Computed values

Q: What does DFT (PBEsol) give for the (001) surface of ZnWO4 (P2/c) (7.5 Å film)?
A: The CBM depth below vacuum is 5.1 eV.

Task: estimate the PBE+D3(BJ) result for a sheet of 2H-tantalum disulfide (P63/mmc) (4 layers thick).
Answer: mean nearest-neighbour distance 2.468 Å, height difference Δz between the highest and lowest atoms 21.22 Å and mean interlayer distance 6.027 Å